Computed values

Cs₂ScRe(CN)₆ in Fm-3m, no. 225 by r2SCAN meta-GGA -> r2SCAN electronic dielectric constant 4.28
BeS in P42/mnm, (100) surface by r2SCAN+rVV10 -> surface energy per unit area 0.57 J m-2